Task: estimate the r2SCAN ΔSCF on r2SCAN+rVV10 geometries result for an O atom (in F4HMoO; bonded to H and Mo, and to Ga of the surface) of the adsorbed product of the step O-MoF5* + H2O → O-MoF4(OH)* + HF (earlier: MoF6 binds at O-H and loses F as HF) on amorphous InGaZnO4 with 6.9 OH per nm² (coverage 0.86 per nm²) (remark: its lab check passed, but had no case like this; one small patch, and a learned potential made the glass; the surface is metastable, as it has a lower form; the product may have lower forms).
Answer: O 1s BE (vs. E_vac of the adsorbate-free surface, one-point calibration to experiment) 537.40 eV, O 1s core-level shift with respect to the substrate line 2.85 eV, O 1s initial-state shift vs. the substrate line 1.64 eV and final-state contribution to the O 1s core-level shift relative to the substrate peak 1.21 eV

Task: estimate the r2SCAN ΔSCF on r2SCAN+rVV10 geometries result for a surface O atom (bonded to Si, and to Hf of the adsorbate; 0.7 Å below the adsorbate-free surface's top heavy atom) beside reacted Hf(OiPr)4 (split into C9H21HfO3 (on O) and C3H7O (on Si)) on amorphous SiO2 with 4.1 OH per nm² (coverage 0.34 per nm²) (remark: its lab check passed, but had no case like this; one small patch, and a learned potential made the glass; the surface is metastable, as it has a lower form; other products may be lower).
Answer: O 1s BE (vs. E_vac of the adsorbate-free surface, one-point calibration to experiment) 536.11 eV, O 1s core-level shift with respect to the substrate line -2.09 eV, O 1s initial-state shift vs. the substrate line -1.58 eV and final-state contribution to the O 1s core-level shift relative to the substrate peak -0.51 eV